First-principles data

| Compound | Symmetry | Functional | Electron effective mass [m_e] | expt. |
|---|---|---|---|---|
| copper aluminum sulfide | #166 | mBJ | 0.42 | CuAlS2 (I-42d): electron mass = 0.12 m_e (single crystal, exciton reflectivity analysis) |